First-principles data

r2SCAN meta-GGA predicts that Ag₂Au₉In in No. 12 has an electrical resistivity at 300 K of 6.8 μΩ-cm. DFT (PBEsol) predicts that Ca₂ScPt₇P₃ in No. 119 has an electrical resistivity at 300 K of 52.3 μΩ-cm. DFT (PBEsol) gives Pt₂In₃ in No. 164 an electrical resistivity at 300 K of 9.9 μΩ-cm. r2SCAN meta-GGA gives YCu₄Be in No. 187 an electrical resistivity at 300 K of 16.1 μΩ-cm. r2SCAN meta-GGA predicts that B2 NdMg has an electrical resistivity at 300 K of 60.7 μΩ-cm. r2SCAN meta-GGA predicts that MgHfB₄ in No. 71 has an electrical resistivity at 300 K of 12.5 μΩ-cm. DFT (PBEsol) gives rock-salt YAs an electrical resistivity at 300 K of 20.9 μΩ-cm. DFT (PBEsol) gives Pd₅InAs in No. 123 an electrical resistivity at 300 K of 11.4 μΩ-cm. r2SCAN meta-GGA gives La2Rh in Pnma an electrical resistivity at 300 K of 107.8 μΩ-cm. DFT (PBEsol) predicts that Laves phase KBi₂ has an electrical resistivity at 300 K of 26.9 μΩ-cm. r2SCAN meta-GGA predicts that Zr₃SbN in No. 63 has an electrical resistivity at 300 K of 58.5 μΩ-cm. r2SCAN meta-GGA predicts that Ti4GaC2 in Cmcm has an electrical resistivity at 300 K of 31.6 μΩ-cm. r2SCAN meta-GGA predicts that Zr5O2 in C2/m has an electrical resistivity at 300 K of 64.8 μΩ-cm. r2SCAN meta-GGA gives Ti2ReB2 in P4/mbm an electrical resistivity at 300 K of 11.4 μΩ-cm. Measurements on Hf2InC (P63/mmc) find a resistivity of 19 μΩ cm (300 K). r2SCAN meta-GGA predicts that Hf₂InC MAX phase in No. 194 has an electrical resistivity at 300 K of 12.5 μΩ-cm. r2SCAN meta-GGA predicts that Ta4Ga2C in Pbam has an electrical resistivity at 300 K of 45.5 μΩ-cm. r2SCAN meta-GGA gives PdSbTe in P213 an electrical resistivity at 300 K of 28.9 μΩ-cm. DFT (PBEsol) gives La3CoZn in C2/m an electrical resistivity at 300 K of 136.6 μΩ-cm. r2SCAN meta-GGA predicts that Heusler ScNi₂Ga has an electrical resistivity at 300 K of 19.9 μΩ-cm. r2SCAN meta-GGA predicts that ScHf5N6 in C2/m has an electrical resistivity at 300 K of 15.9 μΩ-cm. r2SCAN meta-GGA predicts that cubic Laves phase ScNi₂ has an electrical resistivity at 300 K of 26.7 μΩ-cm. r2SCAN meta-GGA predicts that La₃Mg₇Tl₄ in No. 12 has an electrical resistivity at 300 K of 60.5 μΩ-cm. r2SCAN meta-GGA predicts that TlCu₄Se₃ in No. 123 has an electrical resistivity at 300 K of 67.0 μΩ-cm. r2SCAN meta-GGA predicts that W₅Mo₃ in No. 123 has an electrical resistivity at 300 K of 5.9 μΩ-cm.